orthorhombic AsNbZr (Pmmn) / r²SCAN / σ_abs/V for a small spherical nanoparticle in water at λ = 400–700 nm: 12 μm²/μm³ / σ_abs/V for a small spherical nanoparticle in water at λ = 700–1350 nm: 5.1 μm²/μm³
Ba2CaUO6 (P21/c) / r²SCAN / average volume of barium atoms by Bader partitioning: 24.0 Å^3 / average volume of calcium atoms by Bader partitioning: 11.4 Å^3 / average volume of uranium atoms by Bader partitioning: 13.8 Å^3 / average volume of oxygen atoms by Bader partitioning: 15.1 Å^3
tetragonal AgGeHf (I4/mmm) / r²SCAN / ε_2 at 0.5 eV excluding the intraband (Drude) term: 29 / ε_2 at 0.75 eV excluding the intraband (Drude) term: 28 / ε_2 at 1 eV excluding the intraband (Drude) term: 23 / ε_2 at 1.25 eV excluding the intraband (Drude) term: 20 / ε_2 at 1.5 eV excluding the intraband (Drude) term: 18 / ε_2 at 2 eV excluding the intraband (Drude) term: 19
baylissite (K2Mg(CO3)2·4H2O) / r²SCAN+rVV10 / hydrostatic pressure coefficient of the energy gap: 204 meV/GPa / calculated volume deformation potential of the band gap a_V: -6.21 eV / calculated hydrostatic deformation potential of the lowest direct gap (dE/d ln V): -6.36 eV / B: 30.5 GPa
tetragonal Mg2Ni (I4/mcm) / r²SCAN / resistivity–mean free path product along the worst axis: 27.1 ×10⁻¹⁶ Ω m²
monoclinic Au7Sn3 (C2/m) / r²SCAN / D(E_F): 0.35 per eV per atom
tavorite FFeO4S (P-1) / r²SCAN+U / elastic stiffness constant C44: 46.4 GPa / elastic stiffness constant C55: 52.0 GPa / elastic stiffness constant C66: 17.2 GPa / elastic stiffness constant C14: 2.9 GPa / elastic stiffness constant C15: -16.6 GPa / elastic stiffness constant C16: -20.6 GPa
orthorhombic Hg·NH3 (Aem2) / r²SCAN+rVV10 / number of electrons in occupied 5d states per Hg atom: 10 / centroid of the occupied Hg 5d PDOS (E_F = 0): -7.00 eV / number of electrons in occupied 2p states per N atom: 4.4 / centroid of the occupied N 2p PDOS (E_F = 0): -6.40 eV / number of electrons in occupied 1s states per H atom: 0.5 / centroid of the occupied H 1s PDOS (E_F = 0): -8.25 eV